ZnSr2O2Cl2 (space group C2/m); AM05; hole mass (harmonic mean over directions) 2.041 m_e
Sr2ZnTe2F2 (space group P-4m2); DFT (LDA) (remark: doubtful); hole mass (harmonic mean over directions) 0.784 m_e
CrAuO2 (space group Cmcm); DFT-r2SCAN; hole mass (harmonic mean over directions) 0.752 m_e; shear modulus (Hill average) 58.58 GPa; Young's modulus (Hill average) 158.6 GPa; highest zone-centre vibration of the computed cell 678.7 cm⁻¹; largest spin moment on one atom 2.562 μB; Poisson's ratio (Hill average) 0.354
Bi2MgTe4 (space group R-3m); DFT (LDA); hole mass (harmonic mean over directions) 0.158 m_e
Li5PTe (space group P4/mmm); SCAN; hole mass (harmonic mean over directions) 0.510 m_e
BiAlCaO (space group P6_3mc); DFT-PBEsol; hole mass (harmonic mean over directions) 0.182 m_e; shear modulus (Hill average) 29.55 GPa; Young's modulus (Hill average) 74.27 GPa; elastic constant C11 100.9 GPa; elastic constant C12 39.70 GPa
HfTiS4 (space group C2/c); rVV10; hole mass (harmonic mean over directions) 0.602 m_e; shear modulus (Hill average) 26.42 GPa; Young's modulus (Hill average) 65.35 GPa; Poisson's ratio (Hill average) 0.237
ZnRbCsTe (space group F-43m); DFT-r2SCAN; hole mass (harmonic mean over directions) 0.846 m_e
ZnTlAlSe2STe (space group P1); r2SCAN+rVV10; hole mass (harmonic mean over directions) 0.293 m_e; energy of mixing from ZnTlAlSe3Te and ZnTlAlS3Te in the P1 structure -1.994 meV/atom
RbK2ScCl6 (space group R-3); DFT-PBEsol (remark: doubtful); hole mass (harmonic mean over directions) 7.125 m_e
ZnThN2 (space group Pmmn); TASK; hole mass (harmonic mean over directions) 1.301 m_e
LiNaS (space group P4_2/mmc); DFT-r2SCAN (remark: doubtful); hole mass (harmonic mean over directions) 0.980 m_e
Ca4AsSbO (space group I4mm); DFT-r2SCAN; hole mass (harmonic mean over directions) 0.340 m_e
MgCaRb2F6 (space group Fm-3m); DFT-PBEsol (remark: doubtful); hole mass (harmonic mean over directions) 3.172 m_e
CaAu2SiTe4 (space group I-42m); mBJ; hole mass (harmonic mean over directions) 0.405 m_e
ScSiTe3 (space group P-31m); r2SCAN+D3(BJ); hole mass (harmonic mean over directions) 0.302 m_e
Al2SiS (space group I-42d); AM05; hole mass (harmonic mean over directions) 0.592 m_e
Nb2TaS6H3 (space group Cm); DFT (LDA); hole mass (harmonic mean over directions) 1.248 m_e
CdPb4S3Se2 (space group I4mm); DFT-r2SCAN; hole mass (harmonic mean over directions) 0.246 m_e
NiZrO3 (space group R-3); DFT-r2SCAN (remark: doubtful: two programs disagree under PBEsol); hole mass (harmonic mean over directions) 1.816 m_e
ordered Cs0.5Rb0.5InCl3 (space group Cm); DFT-PBEsol (remark: doubtful); hole mass (harmonic mean over directions) 1.976 m_e
C2ZnN2S2 (space group P2_1/c); HSE06+D3(BJ) (remark: doubtful); hole mass (harmonic mean over directions) 2.567 m_e
ordered Ga0.8Al0.2As0.4Sb0.6 (space group Cm); DFT-PBEsol (remark: doubtful: the gap is so narrow that the bands may be inverted); hole mass (harmonic mean over directions) 0.055 m_e
K2PoI6 (space group I4/m); vdW-DF (remark: doubtful); hole mass (harmonic mean over directions) 1.106 m_e
AuP2 (space group P2_1/c); DFT-PBEsol (remark: doubtful: the gap is so narrow that the bands may be inverted); hole mass (harmonic mean over directions) 0.503 m_e
W2InYO8 (space group P-3m1); DFT-PBEsol; hole mass (harmonic mean over directions) 1.783 m_e; shear modulus (Hill average) 12.28 GPa; Young's modulus (Hill average) 32.77 GPa; elastic constant C11 69.15 GPa; elastic constant C12 36.73 GPa
Mg2CdZnS4 (space group Cm); DFT-PBEsol; hole mass (harmonic mean over directions) 0.655 m_e; shear modulus (Hill average) 20.19 GPa; Young's modulus (Hill average) 54.68 GPa; highest zone-centre vibration of the computed cell 357.7 cm⁻¹; Poisson's ratio (Hill average) 0.354; longitudinal speed of sound in a polycrystal 5.194 km/s
Sn2SrN2 (space group R-3m); r2SCAN+rVV10; hole mass (harmonic mean over directions) 0.347 m_e
Zn4BeSe2Te3 (space group Cm); r2SCAN+rVV10; hole mass (harmonic mean over directions) 0.383 m_e
ordered Cd0.75Zn0.25Se0.25Te0.75 (space group Pmm2); GLLB-SC; hole mass (harmonic mean over directions) 0.210 m_e
Ca2BaS3 (space group Immm); DFT-r2SCAN; hole mass (harmonic mean over directions) 0.774 m_e
HgPbK2Cl6 (space group R3); DFT-HSE06; hole mass (harmonic mean over directions) 0.736 m_e